crystal  space group  functional  remark  energy of mixing from Mg2Pt6B and Mg2Pd6B in the Fm-3m structure [meV/atom]
B1 Mg2 Pd5 Pt1  I4mm, #107  optB86b-vdW  doubtful: it includes the strain energy of another functional's geometry  -9.392